At the PBEsol level, a neutral Mg vacancy in MgZn3O4 (space group Amm2) (32-atom cell, from the pure elements) shows a formation enthalpy of 8.1 eV.
According to PW91, Zn_{Al} (site 2 of 5) in trigonal ordered W0.5Mo0.5Al5 (space group #149) (1 of 30 replaced) (remark: doubtful: it includes the strain energy of another functional's geometry) has an energy of substitution of 0.6 eV.
At the PBE level, a (100) slab of tetragonal magnesium antimonate (MgSb2O6) (space group #136) (7.0 Å thick layer) shows a CBM depth below vacuum of 6.2 eV.
At the LDA level, the (010) surface of PdSe2 (space group Pa-3) (9.4 Å film) shows an average DOS within approximately ±0.2 eV of the Fermi level of 0.419 states/eV per atom.